Formula & Case & Theory & Remark & Result \\
\hline
the gas-phase abstraction Al(CH3CH(CH3)O)(CH3)2 + OH → Al(CH3CH(CH3)O)(CH2)(CH3) + H2O & - & PBE0-D3(BJ)//ωB97X-D3(BJ) & the same calculation in ωB97M-V missed its lab check on activation energies; the saddle lies below the separated products & enthalpy of activation at 298 K (doublet pathway, from separated reactants) -107.7 kJ/mol \\
the gas-phase ligand exchange In(CH3)3 + SiH2Cl2 → InH(CH3)2 + SiHCl2CH3 & - & PW6B95-D3(BJ)//ωB97X-D3(BJ) & not checked against measurements & ΔH‡(298 K) relative to separated reactants on the singlet surface 68.2 kJ/mol \\
gas-phase reaction Ir(acac)3 + HF → IrF(acac)2 + Hacac & acac: acetylacetonato & r2SCAN-D4//PBE0-D3(BJ) & not checked against measurements; the saddle lies below the separated products; the barrier from the reactants' complex may be much higher & ΔH‡ (298 K), one step, relative to separated reactants 103.6 kJ/mol \\
gas-phase reaction Zr(iPr)(NMe2)3 → ZrH(NMe2)3 + propene & - & CCSD(T)//PBE0-D3(BJ) & not checked against measurements & one-step enthalpy of the transition state relative to the reactants at 298 K 126.1 kJ/mol \\
the gas-phase reaction InH2(NiPr2) → InH + HNiPr2 & - & r2SCAN-D4//PBE0-D3(BJ) & not checked against measurements & one-step enthalpy of the transition state relative to the reactants at 298 K 172.5 kJ/mol \\
gas-phase reaction InMe3 + H2S → InMe2(SH) + CH4 & - & ωB97M(2)//PBE0-D3(BJ) & not checked against measurements; the barrier from the reactants' complex may be much higher & ΔH‡ (298 K), one step, relative to separated reactants 43.3 kJ/mol \\
gas-phase reaction Pt(CH3)2(cod) → Pt(cyclo[CH2CH2CHCHCH2CHCHCH])(CH3) + CH4 & cod: 1,5-cyclooctadiene & RPBE//PBE0-D3(BJ) & the same calculation in ωB97M-V missed its lab check on main-group barriers; a bond opens before this saddle, over an unknown barrier & Eyring activation enthalpy at 298 K (single step) 202.0 kJ/mol \\
gas-phase reaction Ti(iPr)4 → TiH(iPr)3 + propene & - & r2SCAN-D4//PBE0-D3(BJ) & not checked against measurements; the saddle lies below the separated products & one-step enthalpy of the transition state relative to the reactants at 298 K 119.3 kJ/mol \\
gas-phase reaction Y(NEt2)3 + NH3 → Y(NH2)(NEt2)2 + HNEt2 & - & ωB97M-V//PBE0-D3(BJ) & not checked against measurements; the saddle lies below the separated products; the reactants first form a complex; the barrier from the reactants' complex may be much higher & ΔH‡ (298 K), one step, relative to separated reactants -52.0 kJ/mol; activation Gibbs energy ΔG‡ at 298 K and 1 bar for a single step, with separated reactants as the zero of energy -9 kJ/mol; activation Gibbs energy ΔG‡ at 500 K and 1 bar for a single step, with separated reactants as the zero of energy 21 kJ/mol; activation Gibbs energy ΔG‡ at 700 K and 1 bar for a single step, with separated reactants as the zero of energy 50 kJ/mol \\
gas-phase reaction ZrI4 + HF → ZrFI3 + HI & - & ωB97M-V//PBE0-D3(BJ) & not checked against measurements; the barrier from the reactants' complex may be much higher & ΔH‡ (298 K), one step, relative to separated reactants 4.8 kJ/mol; activation Gibbs energy ΔG‡ at 298 K and 1 bar for a single step, with separated reactants as the zero of energy 42 kJ/mol; activation Gibbs energy ΔG‡ at 500 K and 1 bar for a single step, with separated reactants as the zero of energy 68 kJ/mol; activation Gibbs energy ΔG‡ at 700 K and 1 bar for a single step, with separated reactants as the zero of energy 94 kJ/mol \\
gas-phase reaction MoO2Br2 + Si(NH2)(OSiH3)3 → MoO2(NH2)Br + SiBr(OSiH3)3 & second reactant: a molecular model of an amino group on oxide; surface modeled: silicon oxynitride & ωB97M-V//ωB97X-D3(BJ) & not checked against measurements; another of the model's groups binds in the highest saddle, which may lie too low & ΔH‡(298 K) relative to separated reactants on the singlet surface 16.9 kJ/mol \\
gas-phase reaction Ti(N(CH3)2)4 → Ti(CH3NCH2)(N(CH3)2)2 + HN(CH3)2 & - & r2SCAN+rVV10//PBE0-D3(BJ) & the same calculation in ωB97M-V missed its lab check on main-group barriers; the saddle lies below the separated products & Eyring activation enthalpy at 298 K (single step) 136.8 kJ/mol \\
gas-phase reaction Si2Cl6 + HF → SiFCl3 + SiHCl3 & - & ωB97M(2)//PBE0-D3(BJ) & not checked against measurements; the barrier from the reactants' complex may be much higher & ΔH‡ (298 K), one step, relative to separated reactants 179.9 kJ/mol \\
gas-phase reaction BMe3 + H2O → BMe2(OH) + CH4 & - & ωB97M(2)//PBE0-D3(BJ) & not checked against measurements; the barrier from the reactants' complex may be much higher & ΔH‡ (298 K), one step, relative to separated reactants 90.2 kJ/mol \\
the gas-phase reaction Ti(NEt2)4 + H2 → TiH(NEt2)3 + HNEt2 & - & PBE0-D3(BJ) & not checked against measurements & ΔH‡ (298 K), one step, relative to separated reactants 103.2 kJ/mol; S(TS) − ΣS(separated reactants) at 298 K and 1 bar, one step -137 J/(mol K) \\
gas-phase reaction SnMe(NMe2)3 + NH3 → Sn(NH2)(NMe2)3 + CH4 & - & PBE0-D3(BJ) & not checked against measurements; the barrier from the reactants' complex may be much higher & ΔH‡ (298 K), one step, relative to separated reactants 151.9 kJ/mol; S(TS) − ΣS(separated reactants) at 298 K and 1 bar, one step -158 J/(mol K) \\
the gas-phase silylation TiCl4 + Si2H6 → Ti(SiH3)Cl3 + SiH3Cl & - & ωB97M-V//ωB97X-D3(BJ) & not checked against measurements & ΔH‡(298 K) relative to separated reactants on the singlet surface 166.3 kJ/mol \\
gas-phase reaction Cu(OiPr) → CuH + Me2CO & - & r2SCAN-D4//PBE0-D3(BJ) & not checked against measurements & one-step enthalpy of the transition state relative to the reactants at 298 K 95.6 kJ/mol \\
gas-phase conversion of SiHCl3 to SiCl3I via protonolysis by HI with release of H2 & - & CCSD(T)//ωB97X-D3(BJ) & the same calculation in ωB97M-V missed its lab check on activation energies; its basis overbinds saddles with such heavy atoms, so the barrier is probably too low & ΔH‡(298 K) relative to separated reactants on the singlet surface 191.4 kJ/mol \\
gas-phase reaction Co(EtCp)2 → Co + [CH3][CH2][C]1[CH][CH][CH][CH]1[CH]1[CH][CH][CH][C]1[CH2][CH3] & - & PBE0-D3(BJ) & the same calculation in ωB97M-V missed its lab check on main-group barriers; the saddle lies below the separated products; a ground state's spin is unsure; a bond opens before this saddle, over an unknown barrier; the products need a change of spin & Eyring activation enthalpy at 298 K (single step) 270.1 kJ/mol; single-step activation entropy at 298 K and 1 bar -1 J/(mol K) \\
exchange reaction SiHCl3(g) + SiH(CH3)3(g) → SiH2Cl2(g) + SiCl(CH3)3(g) & - & r2SCAN-D4//ωB97X-D3(BJ) & not checked against measurements & ΔH‡(298 K) relative to separated reactants on the singlet surface 147.2 kJ/mol \\
the gas-phase insertion SiH(CH3)3 + SiH2 → CH3Si(CH3)2SiH3 & - & CCSD(T)//ωB97X-D3(BJ) & the same calculation in ωB97M-V missed its lab check on activation energies; a lower saddle may exist & ΔH‡(298 K) relative to separated reactants on the singlet surface -57.1 kJ/mol \\
exchange reaction BCl3(g) + SiH(CH3)3(g) → BHCl2(g) + SiCl(CH3)3(g) & - & PBE0-D3(BJ)//ωB97X-D3(BJ) & not checked against measurements & ΔH‡(298 K) relative to separated reactants on the singlet surface 47.4 kJ/mol \\
gas-phase conversion of BF3 to BClF2 via protonolysis by HCl with release of HF & - & ωB97M-V//ωB97X-D3(BJ) & this method missed its lab check on activation energies & ΔH‡(298 K) relative to separated reactants on the singlet surface 108.2 kJ/mol \\
gas-phase abstraction WH2Cp2 + Cl → WHCp2 + HCl & - & PBE0-D3(BJ)//ωB97X-D3(BJ) & the same calculation in ωB97M-V missed its lab check on activation energies; the saddle lies below the separated products; strong spin-orbit coupling is left out & enthalpy of activation at 298 K (doublet pathway, from separated reactants) -143.2 kJ/mol \\
gas-phase reaction Si(CH3)3(N(C(CH3)(NCH3))(CH3)) → HMe-amd + Si(CH2)(CH3)2 & HMe-amd: N,N'-dimethylacetamidine & ωB97M(2)//PBE0-D3(BJ) & the same calculation in ωB97M-V missed its lab check on main-group barriers & Eyring activation enthalpy at 298 K (single step) 268.9 kJ/mol \\
gas-phase reaction CoCp2 + HF → CoCpF + CpH & - & r2SCAN-D4//PBE0-D3(BJ) & not checked against measurements; the saddle lies below the separated products; a ground state's spin is unsure; the products need a change of spin; the barrier from the reactants' complex may be much higher & ΔH‡ (298 K), one step, relative to separated reactants 69.7 kJ/mol \\
the gas-phase reaction RuHF4 → RuF3 + HF & - & PBE0-D3(BJ) & not checked against measurements; a lower saddle may have been missed & one-step enthalpy of the transition state relative to the reactants at 298 K 64.4 kJ/mol; single-step entropy of activation, ΔS‡, at 298 K and 1 bar 12 J/(mol K) \\
the gas-phase reaction AlH(CH3)F → AlF + CH4 & - & CCSD(T)//PBE0-D3(BJ) & the same calculation in ωB97M-V missed its lab check on main-group barriers & Eyring activation enthalpy at 298 K (single step) 349.9 kJ/mol \\
gas-phase reaction Pt(acac)2 + HF → PtF(acac) + Hacac & acac: acetylacetonato & r2SCAN-D4//PBE0-D3(BJ) & not checked against measurements; the saddle lies below the separated products; a lower saddle may have been missed; the barrier from the reactants' complex may be much higher & ΔH‡ (298 K), one step, relative to separated reactants 95.8 kJ/mol \\
gas-phase reaction InH2Et → InH3 + C2H4 & - & ωB97M-V//PBE0-D3(BJ) & not checked against measurements & one-step enthalpy of the transition state relative to the reactants at 298 K 145.9 kJ/mol; Gibbs free energy of activation at 298 K and 1 bar (one step) 152 kJ/mol; Gibbs free energy of activation at 500 K and 1 bar (one step) 155 kJ/mol; Gibbs free energy of activation at 700 K and 1 bar (one step) 157 kJ/mol \\
AlF3 + SiHCl3 → Al(SiCl3)F2 + HF (silylation, gas phase) & - & PBE0-D3(BJ)//ωB97X-D3(BJ) & not checked against measurements; the saddle lies below the separated products & ΔH‡(298 K) relative to separated reactants on the singlet surface 147.0 kJ/mol \\